First-principles data

trigonal indium aluminum nitride (InAl3N4) in P3m1, biaxial ε∥ = +2.4%, (0001) plane by hybrid DFT (HSE06) => calculated band gap 2.71 eV
tetragonal Al2SiSe in I-42d by DD-r2SCANH => calculated band gap 1.96 eV
orthorhombic YAuAgAl intermetallic in Imm2 by vdW-DF-C09 => density of states within about 0.4 eV of the Fermi level 0.395 states/eV per atom
hexagonal gold copper gallium oxide (AuCuGa2O4) in P-6m2, using the AgCuGa2O4 cell parameters by MACE-MPA-0 (machine-learned potential) (remark: without LO-TO splitting) => top optical phonon 642 cm-1
WPtHg in P4/nmm by HISS => volume 17.2 Å³/atom
Li2H4O2BrI in Pmm2, +0.5% uniaxial strain along [001] by DFT-PBEsol => volume 13.6 Å³/atom
Ag3AuInSn in P3m1 by hybrid DFT (HSE06) => calculated band gap 0.00 eV
cubic Hf3Zn intermetallic in Pm-3m by PET-OMat-S (machine-learned potential) => energy of formation -0.07 eV/atom
D022 TaPd3 in I4/mmm, +3% biaxial strain in the (001) plane, other dimensions held by EAM (force field) => energy relative to the unstrained cell 32.48 meV/atom, mean in-plane stress, positive in tension 9.512 GPa
tetragonal manganese iron zinc nitride (MnFe2ZnN) in P4/mmm by SCAN => density of states within about 0.2 eV of the Fermi level 0.456 states/eV per atom, spin polarisation near the Fermi level -65.50 %, largest spin moment on one atom 3.403 μB
tetragonal CdMgSi2P4 in I-4 by DFT (LDA) => energy of formation -0.33 eV/atom
orthorhombic TaAu intermetallic in Cmmm by WC => density of states within about 0.4 eV of the Fermi level 0.757 states/eV per atom
monoclinic BaSF in C2/m by DFT (r2SCAN) => lowest optical phonon at the zone centre (negative if imaginary) 72.31 cm⁻¹
orthorhombic Pt4AgTiCu4 intermetallic in Pmmm, biaxial ε∥ = -4.5%, (100) plane by r2SCAN+SOC => density of states within about 0.2 eV of the Fermi level 0.374 states/eV per atom, energy relative to the unstrained cell 38.91 meV/atom, mean in-plane stress, positive in tension -9.669 GPa
orthorhombic tantalum zirconium carbide (TaZrC2) in Pmmn by DFT (LDA) => density of states within about 0.2 eV of the Fermi level 0.276 states/eV per atom
monoclinic Y10PN in P2/m, biaxial ε∥ = +2%, (001) plane by DFT (r2SCAN) => lattice constant a 6.537 Å, lattice constant b 3.715 Å, lattice constant c 15.09 Å, density 4.281 g/cm³, mean distance to the nearest neighbour 3.053 Å, shortest distance from Y to its first shell of neighbours 2.461 Å
cubic HfRh2Zn intermetallic in Fm-3m by DFT (LDA) => density of states within about 0.2 eV of the Fermi level 0.226 states/eV per atom, mean Fermi velocity 4.495 10⁵ m/s
orthorhombic Ga2InAlAs3Sb in Amm2, biaxial ε∥ = +1.5%, (001) plane by PET-MAD-S 1.6 (machine-learned potential) => lowest optical phonon at the zone centre (negative if imaginary) 41.16 cm⁻¹
cubic HfPd3 intermetallic in Pm-3m by WC => density of states within about 0.4 eV of the Fermi level 0.481 states/eV per atom
rhombohedral Zn3Pb2Se3Te2 in R3m, using the Cd2Zn3Se3Te2 cell parameters by MACE-MPA-0+D3(BJ) (machine-learned potential) => lowest optical phonon at the zone centre (negative if imaginary) -35.20 cm⁻¹
stannite ZnAg2SiSe4 by DFT-PBEsol => volume 23.5 Å³/atom
SrHfF6 in Fm-3m, started as R-3 by DFT-PBEsol => static permittivity 5.3
Lu5N4 in R-3m by HSE06+D3(BJ) => density of states within about 0.2 eV of the Fermi level 0.288 states/eV per atom
orthorhombic scandium gallium aluminum nitride (ScGaAlN3) in Imm2, uniaxial strain ∥ [010]: -1.5% by DFT (r2SCAN) (remark: without LO-TO splitting) => top optical phonon 647 cm-1
MgTaAu2 in I4/mmm by PET-OMat-S (machine-learned potential) => shear modulus (Hill average) 42.15 GPa, Young's modulus (Hill average) 114.6 GPa, elastic constant C11 208.4 GPa, elastic constant C12 76.44 GPa, elastic constant C13 121.4 GPa, elastic constant C33 164.5 GPa
hexagonal rubidium niobium telluride (RbNbTe2) in P-6m2 by DFT-PBEsol (remark: without LO-TO splitting) => top optical phonon 260 cm-1
trigonal Pt4Se3S5 in P3m1 by r2SCAN+D3(BJ) => volume 19.5 Å³/atom
trigonal Sn2SiGe3 in P3m1 by DFT-PBEsol => lowest optical phonon at the zone centre (negative if imaginary) 40.21 cm⁻¹
cubic strontium barium sulfide (Sr3BaS4) in Pm-3m by DFT (r2SCAN) => lowest optical phonon at the zone centre (negative if imaginary) 73.28 cm⁻¹, mean electronic relative permittivity 4.305, long-wavelength refractive index (mean over directions) 2.075, birefringence (extraordinary less ordinary index) 0.000
monoclinic Zn4SSeTe2 in Cm, uniaxial strain ∥ [010]: +3% by N12 => calculated band gap 0.52 eV
tetragonal beryllium zinc telluride (BeZnTe2) in P-4m2, uniaxial strain ∥ [110]: +1.6% by DFT (r2SCAN) => lattice constant a 4.176 Å, lattice constant c 5.894 Å, density 5.325 g/cm³, mean distance to the nearest neighbour 2.523 Å, shortest distance from Te to its first shell of neighbours 2.489 Å, longest distance from Te to its first shell of neighbours 2.626 Å
cubic RuCu2Ag intermetallic in F-43m by TM => density of states within about 0.2 eV of the Fermi level 1.106 states/eV per atom, mean Fermi velocity 1.792 10⁵ m/s, spin polarisation near the Fermi level -68.70 %, largest spin moment on one atom 1.326 μB